DFT results

formula & space group & system & theory & computed smallest direct gap [eV] \\
\hline
CdSnPAs & R3m & (11-20) surface, 8.5 Å film & PBE & 0.434 \\
InGaAl2N4 & I-4 & (100) surface, 11.5 Å film & PBE & 0.579 \\
BeZnSTe (11-20) surface & R3m, #160 & film thickness 5.9 Å & PBE+D3(BJ) & 1.892 \\
Hf3ZrSe8 & C2/m & sheet, 1 layer & HSE06@PBE & 1.427 \\
vacancy-ordered double perovskite rubidium hexachloropalladate(IV) & - & - & HSE06 & 2.345 \\
InScO$_{3}$ (11-20) surface & R3c, #161 & film thickness 8.1 Å & PBEsol & 2.092 \\
Sr4MgZnN4 & Cmmm & - & r2SCAN & 0.495 \\
ZrPtGe (1 1 0) surface & F-43m, #216 & film thickness 10.8 Å & HSE06 & 0.554 \\